Calculated properties

## AgCu$_{2}$PSe$_{4}$ [#121]
MS0 results
remark: doubtful: it includes the strain energy of another functional's geometry
enthalpy of formation: -0.11 eV atom⁻¹

## In$_{3}$Ga$_{4}$P$_{7}$ [#160], tin atom occupying a gallium lattice site (Sn$_{\mathrm{Ga}}$) (site 4 of 4), 1 in 12
HSE06 results
remark: doubtful: the run may have ended in a false, metastable or unconverged electronic or spin state
calculated maximum bandgap in the neighbourhood of the Fermi energy: 0.964 eV

## (0 0 1)-oriented Ca$_{2}$FeN$_{2}$ surface [#12], 16.9 Å film
r2SCAN results
remark: not the ground state
E$_{surf}$: 1.22 J m⁻²

## (1 0 0)-oriented CrAsTe surface [#29], 9.4 Å film
HSE12 results
calculated bandgap: 0.68 eV